Calculated properties

Q: What does r2SCAN+rVV10 give for Sr5Ti4O13 in the Ruddlesden-Popper structure with aluminum and niobium dopants on titanium sites (1 Al and 1 Nb in 2 formula units) (lowest arrangement found, stress-free, space group C2) (remark: not checked against measurements)?
A: The avg. bond distance for Sr is 2.713 Å, the minimum bond length around Sr is 2.472 Å, the ECoN(Sr) is 10.6, the maximum Sr displacement from the ideal position is 0.04 Å, the avg. bond distance for Ti is 1.949 Å and the minimum bond length around Ti is 1.888 Å.

Task: estimate the r2SCAN+rVV10 result for wurtzite AlN with Sr on 8.33% of the cation sites and Si on 8.33% of the cation sites (stress-free, one quasi-random Al40Sr4Si4N48 cell).
Answer: mean bond length of strontium atoms 2.344 Å

Q: What does r2SCAN+rVV10 give for a (111) superlattice of perovskite SrZrO3 and BaZrO3 (3 and 1 cation planes in turn, stress-free, space group P21) (remark: not checked against measurements)?
A: The avg. bond distance for Sr is 2.710 Å, the minimum bond length around Sr is 2.526 Å, the ECoN(Sr) is 8.2, the maximum Sr displacement from the ideal position is 0.17 Å, the avg. bond distance for Ba is 2.858 Å and the minimum bond length around Ba is 2.662 Å.

Q: What does r2SCAN+rVV10 give for perovskite SrZrO3 with 2 substitutional Na_Sr and 1 V_O in 8 formula units (lowest arrangement found, stress-free, space group Pm) (remark: not checked against measurements)?
A: The avg. bond distance for Sr is 2.660 Å, the minimum bond length around Sr is 2.441 Å, the ECoN(Sr) is 7.8, the maximum Sr displacement from the ideal position is 0.27 Å, the avg. bond distance for Na is 2.501 Å and the minimum bond length around Na is 2.392 Å.